DFT results

| Crystal | Symmetry | System | Functional | Remark | Result |
|---|---|---|---|---|---|
| Pd13Te3 | Fd-3m | - | BEEF-vdW | doubtful: it includes the strain energy of another functional's geometry | E_f -0.21 eV per atom |
| CrFe3Ir4 | I4/mmm | - | LDA | doubtful | magnetization M 0.55 μB/atom |
| Au5Ag | P-6m2 | - | r²SCAN | - | a-axis length 2.888 angstrom; c 14.52 angstrom |
| CaLa2Te3 | P-3m1 | (10-10) slab, 15.5 Å thin film | HSE06 | - | calculated Eg 0.00 eV |